Computed values

Calculations on CaIn2Sn (P4/mmm) with r²SCAN yield a N(E_F) with SOC of 0.44 per eV per atom.
With r²SCAN, we obtain for Pt3InSb2 (Cmcm) a real part ε_1 of the complex permittivity for 633 nm light of -9.6 and an imaginary part of the dielectric function at 633 nm of 16.
Calculations on CePu2PN5 (I4/mcm) with r²SCAN yield a product of resistivity and electron mean free path along the least favourable axis of 198 ×10⁻¹⁶ Ω m² and a spin polarization P of the electric current of 100 %.
Calculations on ScCuSn2 (Cmcm) with r²SCAN yield a V/N of 21.5 Å^3/atom.
Calculations on C6H5N5 (P-1) with HSE yield a calculated direct gap E_g^dir of 4.86 eV and a calculated energy gap including spin-orbit interaction of 4.84 eV.
With r2SCAN+rVV10, we obtain for Pb4PuTe5 (I4/mmm) a magnetic polarization J of 0.20 T and a P(E_F) of 36 %.
With r²SCAN, we obtain for Sc4InSnN2 (P-6m2) a modulus of elasticity in shear of 78.2 GPa, a Young's modulus of 191 GPa, a ν of 0.22, a ρ of 5.38 g cm⁻³, a bulk modulus B of 113 GPa and a universal anisotropic index of 0.03.
With r2SCAN+U, we obtain for Ca3Co(SeO3)4 (I41/a) a main component V_zz of the EFG tensor at Co of -0.75 ×10²¹ V/m², an asymmetry parameter η of the Co EFG tensor of 0.00, an absolute value of the nuclear quadrupole coupling constant of cobalt of 7.62 MHz, a max. NQR freq. (Co) of 1.63 MHz, a main component V_zz of the EFG tensor at Se of -34.8 ×10²¹ V/m² and an asymmetry parameter η of the Se EFG tensor of 0.08.
With r²SCAN, we obtain for Y2MgAg5 (I4/mmm) a lightness (L*) of 79, a CIELAB a* of 3, a colour coordinate b* of 1 and a metric chroma C*_ab of 3.
With r2SCAN+U, we obtain for Sr3CuTa2O9 (C2/m) a minimum tantalum–oxygen bond distance d_min of 1.90 Å, a minimum copper–oxygen bond distance d_min of 1.96 Å and a minimum strontium–oxygen bond distance d_min of 2.58 Å.
Calculations on TlBr3 (C2/m) with r2SCAN+rVV10 shifted to the HSE06 gap yield a long-wavelength refractive index of 2.22, an ε_inf of 4.93, a refractive index at 589 nm of 2.42, a zero-frequency electronic birefringence Δn(0) of 0.018, a Δn at 589 nm of 0.037 and a direct absorption onset at α = 1 μm⁻¹ of 2.53 eV.
With HSE, we obtain for NH4Eu(SO4)2 (P21/c) a calculated VBM–CBM gap of 2.82 eV.
Calculations on N3H13S2O8 (C2/c) with r2SCAN+rVV10 yield a main component V_zz of the EFG tensor at S of 2.59 ×10²¹ V/m², an asymmetry parameter η of the S EFG tensor of 0.25, an absolute value of the nuclear quadrupole coupling constant of sulfur of 4.34 MHz and a max. NQR freq. (S) of 2.19 MHz.
With r²SCAN, we obtain for YbNi4B (P6/mmm) a 5d-projected electron count per Yb site in the occupied bands of 2.3, a normalized first moment of the occupied Yb 5d projected density of states about E_F of -3.31 eV, a 4f-projected electron count per Yb site in the occupied bands of 13.5, a normalized first moment of the occupied Yb 4f projected density of states about E_F of -0.88 eV, a 3d-projected electron count per Ni site in the occupied bands of 8.8 and a normalized first moment of the occupied Ni 3d projected density of states about E_F of -1.99 eV.
Calculations on C8H20ClLiO8 (C2/c) with r2SCAN+rVV10 yield a mean Bader atomic volume of lithium of 3.1 Å3, a mean Bader atomic volume of hydrogen of 6.4 Å3, a mean Bader atomic volume of carbon of 8.1 Å3, a mean Bader atomic volume of oxygen of 14.6 Å3 and a mean Bader atomic volume of chlorine of 5.5 Å3.
Calculations on Rb2Tm2NpS6 (C2/m) with r2SCAN+rVV10 yield a mean Bader atomic volume of rubidium of 28.3 Å3, a mean Bader atomic volume of thulium of 14.4 Å3, a mean Bader atomic volume of neptunium of 19.0 Å3 and a mean Bader atomic volume of sulfur of 32.8 Å3.